First-principles data

With r2SCAN on r2SCAN+rVV10 geometries, we obtain for a C atom (in C8H12Pt; bonded to H and 2 C, and to N of the surface) of reacted Pt(MeCp)Me3 (split into C9H15Pt (on N and Si) and H (on N)) on bare β-Si3N4(0001) (coverage 0.67 per nm²) (remark: the surface is metastable, as it has a lower form; other products may be lower) a Bader charge of C (ground state) of 0.38 e, a Bader charge of C (with the core hole, counting its charge) of -0.70 e and an adsorbate's gain of Bader electrons with the core hole (which overstates the charge transfer) of 0.65.

Calculations on a C atom (in a molecule with no bond to the surface; bonded to H and 2 C; one of 5 alike) of intact adsorbed benzaldehyde on Si(100)-(2×1) with one OH and one H coadsorbed on each dimer in a non-alternating arrangement along the row (θ = 0.85 nm⁻²) with r2SCAN on r2SCAN+rVV10 geometries (remark: the surface is metastable, as it has a lower form; at best metastable, as a reacted form is lower; less sure, as electrons probably drifted into a level that the hole pulls down) yield a Bader charge of C (with the core hole, counting its charge) of -1.20 e and an adsorbate's gain of Bader electrons with the core hole (which overstates the charge transfer) of 0.07.

Calculations on a V_C-Cl_C pair in 4H-carborundum (P63mc, no. 186) (4H polytype, charge +3, on the C site with 4 Si at 1.89 Å and the C site with 4 Si at 1.88 to 1.90 Å, atom: C with 4 Si at 1.82 to 1.91 Å, 3.1 Å from the defect) with r²SCAN (remark: the vacancy's electrons may be shared out unevenly) yield a Bader charge of C (ground state) of -2.72 e and a change in the Bader charge of C (from the perfect crystal) of 0.01 e.

Calculations on a C atom (bonded to 3 H and C; C-C 1.53 Å) of intact adsorbed tBuNH2 on Ir(111)-(2×2)-O (θ = 1/4, fcc sites) (θ = 0.98 nm⁻²) with r2SCAN on r2SCAN+rVV10 geometries yield a Bader charge of C (ground state) of -0.01 e.

With r2SCAN on r2SCAN+rVV10 geometries, we obtain for a C atom (in C5H5; bonded to H and 2 C; one of 4 alike) of the adsorbed product of the step CoCp2 → Co(C5H5)* + C5H5* on bare (111)-oriented aluminum surface (θ = 0.91 nm⁻²) (remark: the product may have lower forms) a Bader charge of C (ground state) of -0.18 e, a Bader charge of C (with the core hole, counting its charge) of -1.30 e, an adsorbate's gain of Bader electrons with the core hole (which overstates the charge transfer) of 0.56 and a range of the initial-state C 1s shifts over the like atoms (highest less lowest) of 0.25 eV.

Calculations on a C atom (bonded to N and 3 C; C-N 1.46 Å, C-C 1.53 to 1.54 Å) of intact adsorbed Mo(NtBu)2(NMe2)2 on amorphous Al2O3 with 7.2 OH per nm² (coverage 0.45 per nm²) with r2SCAN on r2SCAN+rVV10 geometries (remark: one small patch, and a learned potential made the glass; the surface is metastable, as it has a lower form; at best metastable, as a reacted form is lower; a bond of the surface opens) yield a Bader charge of C (ground state) of 0.41 e, a Bader charge of C (with the core hole, counting its charge) of -0.69 e and an adsorbate's gain of Bader electrons with the core hole (which overstates the charge transfer) of 0.07.

With r2SCAN on r2SCAN+rVV10 geometries, we obtain for a C atom (bonded to 3 H and C; one of 3 alike) of intact adsorbed tBuOH on bare (111)-oriented rhodium surface (θ = 1.01 nm⁻²) a Bader charge of C (ground state) of 0.02 e, a Bader charge of C (with the core hole, counting its charge) of -1.11 e, an adsorbate's gain of Bader electrons with the core hole (which overstates the charge transfer) of 0.33 and a range of the initial-state C 1s shifts over the like atoms (highest less lowest) of 0.18 eV.

Calculations on a C atom (in C2H6N; bonded to 3 H and N; C-N 1.45 Å; one of 2 alike) of the adsorbed product of the step Hf(NMe2)3* → Hf(NMe2)2* + NMe2* (earlier: Hf(NMe2)4 dissociates at its bond to NMe2) on clean amorphous InGaZnO4 surface (θ = 0.86 nm⁻²) with r2SCAN on r2SCAN+rVV10 geometries (remark: one small patch, and a learned potential made the glass; the product may have lower forms) yield a Bader charge of C (ground state) of 0.31 e, a Bader charge of C (with the core hole, counting its charge) of -0.77 e, an adsorbate's gain of Bader electrons with the core hole (which overstates the charge transfer) of 0.18 and a range of the initial-state C 1s shifts over the like atoms (highest less lowest) of 0.14 eV.

With r2SCAN on r2SCAN+rVV10 geometries, we obtain for a C atom (bonded to 2 F and 2 C; one of 4 alike) of intact adsorbed octafluorocyclobutane on bare AlN(10-10) (coverage 1.08 per nm²) a Bader charge of C (ground state) of 1.34 e and a range of the initial-state C 1s shifts over the like atoms (highest less lowest) of 0.44 eV.

Calculations on a C atom (in C4H10O3P; bonded to 2 H, C and P) of reacted BuPO3H2 (split into C4H10O3P (on Hf) and H (on O)) on OH-terminated amorphous HfO2 (6.7 OH nm⁻²) (θ = 0.42 nm⁻²) with r2SCAN on r2SCAN+rVV10 geometries (remark: one small patch, and a learned potential made the glass; other products may be lower) yield a Bader charge of C (ground state) of -0.65 e, a Bader charge of C (with the core hole, counting its charge) of -1.37 e and an adsorbate's gain of Bader electrons with the core hole (which overstates the charge transfer) of 0.12.

Calculations on a C atom (bonded to H, 2 C and Mo, and to Ru of the surface; C-C 1.43 Å, C-Mo 2.38 Å, C-surface Ru 2.49 Å) of intact adsorbed Mo(C6H6)2 on bare (0001)-oriented ruthenium surface (θ = 0.99 nm⁻²) with r2SCAN on r2SCAN+rVV10 geometries (remark: partly dissociated, with a bond stretched by over 18%; at best metastable, as a reacted form is lower) yield a Bader charge of C (ground state) of -0.23 e, a Bader charge of C (with the core hole, counting its charge) of -1.30 e and an adsorbate's gain of Bader electrons with the core hole (which overstates the charge transfer) of 0.85.

With r2SCAN on r2SCAN+rVV10 geometries, we obtain for a C atom (in C8H24N4O3Ta; bonded to 3 H and N; one of 7 alike) of the adsorbed product of the step O-Ta(NMe2)4* + O3 → O-Ta(NMe2)3(NMeCH2-OOOH)* (earlier: Ta(NMe2)5 binds at O-H and loses NMe2 as HNMe2) on α-cristobalite SiO2(101) slab with single (Q3) silanols at a coverage of 4.9 nm⁻² (θ = 0.61 nm⁻²) (remark: the product may have lower forms) a Bader charge of C (ground state) of 0.42 e, a Bader charge of C (with the core hole, counting its charge) of -0.75 e, an adsorbate's gain of Bader electrons with the core hole (which overstates the charge transfer) of 0.09 and a range of the initial-state C 1s shifts over the like atoms (highest less lowest) of 0.74 eV.